Computed values

Q: What does PET-OMat-S (machine-learned potential) give for the (10-10) facet of Ga3RhY3Si2 [P-62m, No. 189] (5.9 Å thick)?
A: The surface energy is 1.14 J/m2.

Task: estimate the r2SCAN+D3(BJ)-ATM result for the (101) surface of Mg2TiAu3 [P4/mmm] (9.1 Å film) (remark: doubtful: it includes the strain energy of another functional's geometry).
Answer: surface energy 1.50 J/m2

Q: What does r2SCAN+SOC give for the (100) facet of WNb [P4/nmm, No. 129] (11.3 Å thick)?
A: The surface energy is 2.84 J/m2.

Q: What does MACE-MPA-0 (machine-learned potential) give for the (001) facet of SnZrHf [P4/nmm, No. 129] (7.9 Å thick)?
A: The surface energy is 0.99 J/m2.

Task: estimate the DFT-r2SCAN result for the (11-20) facet of InAg3Mg2 [P-3m1, No. 164] (9.4 Å thick).
Answer: surface energy 0.83 J/m2

Q: What does DFT-PBEsol give for the (11-20) surface of Mg2Cd3S4Se [R3m] (8.2 Å film)?
A: The surface energy is 0.47 J/m2.

Q: What does MACE-MPA-0 (machine-learned potential) give for the (010) facet of V5Ge [Cmmm, No. 65] (12.2 Å thick)?
A: The surface energy is 2.84 J/m2.

Task: estimate the DFT (LDA) result for the (010) surface of ZrTiSiGe [Pm] (16.6 Å film) (remark: doubtful: it includes the strain energy of another functional's geometry).
Answer: surface energy 2.00 J/m2

Q: What does MACE-MPA-0 (machine-learned potential) give for the (110) facet of Au5Hf3 [P4/mmm, No. 123] (4.9 Å thick)?
A: The surface energy is 1.05 J/m2.

Q: What does DFT-HSE06 give for the (100) surface of Sr2Pt2Al3 [C2/m] (9.7 Å film) (remark: doubtful: it includes the strain energy of another functional's geometry)?
A: The surface energy is 1.03 J/m2.

Q: What does DFT-HSE06 give for the (010) facet of orthorhombic CoSe2 (8.6 Å thick) (remark: doubtful: it includes the strain energy of another functional's geometry)?
A: The surface energy is 0.38 J/m2.

Q: What does DFT-HSE06 give for the (001) surface of LaSeO3F [P21/m] (20.1 Å film)?
A: The surface energy is 0.53 J/m2.

Q: What does DFT-PBEsol give for the (010) facet of CdAg2SiS3Te [Cm, No. 8] (7.9 Å thick)?
A: The surface energy is 0.34 J/m2.

Task: estimate the DFT-HSE06 result for the (11-20) facet of Al2SrH2 [P-3m1, No. 164] (9.0 Å thick) (remark: doubtful: it includes the strain energy of another functional's geometry).
Answer: surface energy 1.19 J/m2

Task: estimate the DFT-r2SCAN result for the (010) facet of Pb4SSeTe2 [C2/m, No. 12] (11.0 Å thick).
Answer: surface energy 0.43 J/m2

Task: estimate the PET-OMAD-S (machine-learned potential) result for the (100) facet of Zn6S5Te [C2, No. 5] (11.6 Å thick).
Answer: surface energy 0.49 J/m2

Task: estimate the WC result for the (10-11) surface of Ba3Sr2In4 [P-3m1] (18.4 Å film) (remark: doubtful: it includes the strain energy of another functional's geometry).
Answer: surface energy 0.81 J/m2

Q: What does vdW-DF3-opt1 give for the (11-20) facet of Mo2WTaP4 [P3m1, No. 156] (8.1 Å thick) (remark: doubtful: it includes the strain energy of another functional's geometry)?
A: The surface energy is 2.74 J/m2.

Q: What does DFT-PBEsol give for the (11-20) facet of Ta3Se4 [P6_3/m, No. 176] (10.0 Å thick)?
A: The surface energy is 1.53 J/m2.

Q: What does PBEsol+D3 give for the (110) facet of HgCaSrAs2 [Cmc2_1, No. 36] (12.7 Å thick) (remark: doubtful: it includes the strain energy of another functional's geometry)?
A: The surface energy is 1.21 J/m2.

Task: estimate the DFT (LDA) result for the (10-10) facet of Ga4Co2RuY [R-3m, No. 166] (4.7 Å thick) (remark: doubtful: it includes the strain energy of another functional's geometry).
Answer: surface energy 1.91 J/m2

Task: estimate the DFT-PBEsol result for the (110) facet of Zr6C3O2 [C2/m, No. 12] (9.4 Å thick).
Answer: surface energy 2.68 J/m2

Q: What does HSEsol give for the (10-10) surface of HfPo [P63/mmc] (6.4 Å film) (remark: doubtful: it includes the strain energy of another functional's geometry)?
A: The surface energy is 0.17 J/m2.

Q: What does WC give for the (110) facet of Al4Mn [I4/m, No. 87] (13.2 Å thick) (remark: doubtful: it includes the strain energy of another functional's geometry)?
A: The surface energy is 1.55 J/m2.